First-principles data

Si3PON5 (#1) by r2SCAN => ΔE_f -1.32 eV/atom
BaAg2Sn2 (I4/mmm), (102) surface by r2SCAN => surface energy 0.67 J/m2
Mo2Co (I4/mcm) by r2SCAN => RMS Fermi velocity v_F,rms 2.65 10⁵ m/s
Cd4Sb3As (P21), temperature: 600, bands: hse06, carriers: holes, doping: 19 by AMSET without the carriers' screening of phonons (r²SCAN's bands fitted to HSE06's, with spin-orbit coupling) => AMSET thermopower at 600 K for 10¹⁹ cm⁻³ hole doping 269 μV/K, peak thermoelectric power factor (PF) for holes calculated with AMSET at 600 K 20.8 μW/(cm K²), AMSET best-axis power factor S²σ at optimal hole doping at 600 K 29.0 μW/(cm K²), AMSET p-type PF_best/PF_worst at 600 K and the optimal doping for the best axis 1.9, ZT_max (p-type, T = 600 K, κ_ph assumed) 0.66
Na-Li-Cu-Sn compound NaLi3Cu2Sn2 (#122) by r2SCAN => polarised reflectance contrast ΔR at 633 nm 2 points, a* − b* 80
(NH4)6Zn6RhF21 (#148) by evGW0 from r²SCAN => lowest direct quasiparticle bandgap at the evGW₀ level 6.38 eV
Hg2As3P (C2) by HSE06 => calculated minimum direct band gap 1.20 eV
BeB2O4 (#2) by r²SCAN, at 300 K with vibrations => mean atomic volume at T = 300 K (r²SCAN, lattice vibrations included) 7.20 A^3/atom
ScSi (I41/amd) by r2SCAN => shear modulus μ 73 GPa, modulus of elasticity 179 GPa
titanium tin fluoride TiSnF6 (#1) by r2SCAN => mean atomic volume 14.7 A^3/atom
molybdenum oxide Mo2O (#141), (001)-oriented surface by r2SCAN => surface energy 2.24 J/m2
gallium tungsten nitride GaWN3 (#9) by r²SCANh => ΔE_f -0.30 eV/atom
KTiO(NO3)3 (P21) by r²SCAN, of the electrons alone, at long wavelengths => optical index n 1.643, optical anisotropy Δn 0.081
manganese nitride MnN (#186) by r2SCAN => ΔE_f -0.41 eV/atom
bismuth indium oxide BiInO2 (#166) by r²SCAN+rVV10, with independent particles => extinction coefficient k of the film at 193 nm 1.14, real part of the film's complex refractive index at 193 nm 1.41
Zr-Mo-Tc compound Zr2MoTc3 (#194) by r2SCAN => density 9.13 g cm⁻³, energy above the convex hull of competing phases 32 meV per atom, atomisation energy per atom 6.25 eV/atom, density of states at the Fermi level 1.08 per eV per atom